Computed values

ordered Hf0.5Zr0.5O2 (space group Pc), complex formed by tungsten on the hafnium site and a hafnium vacancy (W_Hf–V_Hf), polar orthorhombic phase, Hf and Zr in alternate (001) planes, charge -1, spin 1/2, about C1 symmetry, nucleus: Zr with 7 O at 2.01 to 2.28 Å, 2.15 Å from the atom with the most spin by HSE (remark: this charge is never the stable one; the isotropic part is numerically unsure by about 3 MHz; the isotropic part lacks core polarization) → ⁹¹Zr principal hyperfine coupling constant of smallest magnitude 9.31 MHz, A(⁹¹Zr) principal value (middle in magnitude) 12.1 MHz, ⁹¹Zr hyperfine interaction tensor eigenvalue of greatest magnitude 13.1 MHz
m-zirconium(IV) oxide, complex formed by aluminum on the zirconium site and an oxygen vacancy (Al_Zr–V_O), charge 0, spin 1/2, on the O site with 3 Zr at a mean 2.09 Å, about C1 symmetry, nucleus: Zr with 6 O at 2.04 to 2.26 Å, with the most spin by HSE (remark: hardly checked against measurements for such a metal; much of the isotropic part may be the PAW potential's error; the isotropic part is numerically unsure by about 3 MHz; the orbital term is left out, and may be large; the isotropic part lacks core polarization) → ⁹¹Zr principal hyperfine coupling constant of smallest magnitude -71.1 MHz, A(⁹¹Zr) principal value (middle in magnitude) -84.5 MHz, ⁹¹Zr hyperfine interaction tensor eigenvalue of greatest magnitude -123 MHz